First-principles data

K₃Sr₅Ge₄Ta₄O₂₄ (P-6m2, No. 187); r2SCAN; shear elastic modulus 89 GPa; modulus of elasticity in tension 227 GPa
SrSc2O4 (Fd-3m), (100) surface; PBEsol; surface energy γ 0.82 J/m2
calcium nickel oxide Ca₂Ni₅O₁₂ (P-1, No. 2); r2SCAN+U; shear elastic modulus 53 GPa; modulus of elasticity in tension 139 GPa
CuAsF6 (C2/m); r2SCAN; heat of formation -2.01 eV atom⁻¹
yttrium hafnium sulfide Y₂HfS₅ (Pnma, No. 62); r2SCAN+rVV10; heat of formation -2.21 eV atom⁻¹
TlB₃O₅ (P2₁2₁2₁, No. 19); r2SCAN; bulk modulus B_0 27 GPa
Al₂SiO₅ (C2/c, No. 15); r2SCAN+rVV10; heat of formation -3.19 eV atom⁻¹ [lab value: Al2SiO5 (sillimanite, Pnma): formation enthalpy = -623.7 kcal/mol, or -3.381 eV/atom (298 K)]
PdTi₈As₄Te₈ (P3m1, No. 156); r2SCAN; mass density 6.08 g/cm3; formation energy with respect to competing phases 21 meV atom⁻¹; cohesive energy 4.27 eV atom⁻¹; density of states at the Fermi energy 0.40 per eV per atom
Ga2GeO5 (Pnnm); HSE06; net spin moment 0.00 μB/atom
Cu₁₂CdZn₅Ge₅PoSe₂₄ (C2, No. 5); HSE06; heat of formation -0.45 eV atom⁻¹
copper zinc oxide CuZn₂₃O₂₄ (C2/m, No. 12), (010) surface plane; r2SCAN; surface energy γ 0.82 J/m2
Ga2Al4O9 (P-3c1); r2SCAN; mass density 4.88 g/cm3; formation energy with respect to competing phases 14 meV atom⁻¹; cohesive energy 5.93 eV atom⁻¹